Calculated properties

According to DFT-HSE06, the monoclinic Ti₃Zr₂Ge₄(010) surface [No. 14] (13.8 Å slab) (remark: doubtful: it includes the strain energy of another functional's geometry) has a surface formation energy of 2.23 J/m2.
At the vdW-DF2 level, the V_Ni⁰ defect in monoclinic NiTi₂ZrSi₄ [No. 6] (32-atom cell, μi = μi(pure element)) (remark: doubtful: it includes the strain energy of another functional's geometry) shows a formation enthalpy of 0.47 eV.
At the DFT-PBEsol level, the (100) surface of CaPt2GeSi [P4/nmm] (6.4 Å film) shows a calculated VBM–CBM gap of 0.00 eV.
According to DFT-HSE06, the Sc_Ca defect in brownmillerite-type dicalcium aluminate (1 out of 8) has a calculated widest band gap in the vicinity of the Fermi level of 3.941 eV, a calculated HOMO-LUMO gap of 1.234 eV, a total spin moment ms of the cell of 1 Bohr magnetons and a maximum local spin moment of 0.434 Bohr magnetons.
According to DFT-r2SCAN, the In_Sc defect in NiAs-type scandium monotelluride (1 out of 18) has a unit-cell parameter a of 4.226 Å, a unit-cell parameter c of 6.797 Å, a doped-site bond distance d_avg, averaged over the 6 nearest neighbours of 3.112 Å and a change in cell volume per atom of 1.892 %.
According to DFT-r2SCAN, the C_B defect in monoclinic Ga₂BAs₂Sb [No. 8] (1 out of 5) has a substitution energy of 2.85 eV.
At the r2SCAN+rVV10 level, monoclinic SnZn₂Si₂O₈ [No. 12] shows a calculated widest band gap in the vicinity of the Fermi level of 2.302 eV and a calculated HOMO-LUMO gap of 2.302 eV.
At the DFT-r2SCAN level, the Se_P defect (next to 2 Al and 2 B) in monoclinic Al₃GaB₂P₆ [No. 5] (1 out of 18) (remark: doubtful) shows a substitution energy of 0.67 eV.
At the DFT-PBEsol level, monoclinic KCsI₂O₆ [No. 6] shows a vt (polycrystal) of 1.779 km s⁻¹ and a Debye temperature from elastic constants of 223.2 K.
At the DFT-r2SCAN level, LaFeSi3 [I4mm] shows a unit-cell parameter a of 4.166 Å, a unit-cell parameter c of 9.766 Å, a mass density of 5.465 g/cc, an average nearest-neighbour interatomic distance of 2.421 Å and a min. internuclear distance of 2.251 Å.
At the DFT-HSE06 level, the Sc_Ir defect in rutile-type iridium oxide (1 out of 8) shows an electronic DOS in a window of about ±0.4 eV centered on the Fermi energy of 0.353 states/eV per atom.
According to DFT-PBEsol, the Ir_Rh defect in cubic InPdRhY [No. 216] (1 out of 8) has a substitution energy of 0.37 eV.
According to DFT-PBEsol, the tetragonal Al₂Cu₂Co(110) surface [No. 107] (8.4 Å slab) has an electronic DOS in a window of about ±0.2 eV centered on the Fermi energy of 0.579 states/eV per atom and a maximum local spin moment of 0.000 Bohr magnetons.
At the WC level, the orthorhombic In₂Ba₃Ge₂(100) surface [No. 71] (6.7 Å slab) shows an electronic DOS in a window of about ±0.2 eV centered on the Fermi energy of 0.676 states/eV per atom.
According to DFT-PBEsol, the tetragonal hafnium diantimonide(101) surface [No. 140] (4.5 Å slab) has a vacuum work function of 4.53 eV.
According to DFT-r2SCAN, the Li_Sn defect in tetragonal tin disulfide [No. 141] (1 out of 8) has a unit-cell parameter a of 7.299 Å, a unit-cell parameter c of 10.65 Å, a doped-site bond distance d_avg, averaged over the 6 nearest neighbours of 2.658 Å and a change in cell volume per atom of -0.257 %.